compound & symmetry & case & theory & result \\
\hline
BiSbO4 & Cmmm & +1.6% biaxial strain in the (001) plane, other dimensions held & DFT (PBEsol) & average nearest-neighbor distance ⟨dNN⟩ 2.073 angstrom; minimum distance from Bi to its nearest neighbors 2.321 angstrom; maximum first-shell Bi–neighbour separation r_max 2.436 angstrom \\
monoclinic Ni3PtSi2Ti2 & Pm & +2.4% strain along [001], no Poisson relaxation & DFT (PBE) & average nearest-neighbor distance ⟨dNN⟩ 2.459 angstrom; minimum distance from Pt to its nearest neighbors 2.457 angstrom; maximum first-shell Pt–neighbour separation r_max 2.983 angstrom \\
monoclinic ordered Ba0.25Sr0.75SiN2 & Cm & +3% (001) biaxial strain, out-of-plane dimension fixed & DFT (PBEsol) & average nearest-neighbor distance ⟨dNN⟩ 1.973 angstrom; minimum distance from Sr to its nearest neighbors 2.608 angstrom; maximum first-shell Sr–neighbour separation r_max 2.955 angstrom \\
SnGeSe4 & - & sheet, on the lattice of SnGeS4 & DFT (PBEsol) & average nearest-neighbor distance ⟨dNN⟩ 2.554 angstrom; vertical distance between the top and bottom atoms 3.245 angstrom; mean distance between the selenium site and the 3 closest atoms 2.586 angstrom \\
YSc2GaN4 & I4/mmm & -3% biaxial strain in the (100) plane, other dimensions held & DFT (PBEsol) & average nearest-neighbor distance ⟨dNN⟩ 2.104 angstrom; minimum distance from Sc to its nearest neighbors 2.135 angstrom; maximum first-shell Sc–neighbour separation r_max 2.304 angstrom \\
tetragonal BaI2O2Zr & P4mm & fixed SrZrO2I2 cell & PBE+D3(BJ) & average nearest-neighbor distance ⟨dNN⟩ 2.605 angstrom; mean distance between the barium site and the 4 closest atoms 2.641 angstrom \\
rhombohedral Fe6Ge4Li & R-3m & +1.5% (0001) biaxial strain, out-of-plane dimension fixed & DFT (PBEsol) & average nearest-neighbor distance ⟨dNN⟩ 2.444 angstrom; minimum distance from Li to its nearest neighbors 2.434 angstrom; maximum first-shell Li–neighbour separation r_max 2.434 angstrom \\
cubic GdS & Fm-3m & +3% (11-20) biaxial strain, out-of-plane dimension fixed & DFT (PBEsol) & average nearest-neighbor distance ⟨dNN⟩ 2.802 angstrom; minimum distance from Gd to its nearest neighbors 2.802 angstrom; maximum first-shell Gd–neighbour separation r_max 2.843 angstrom \\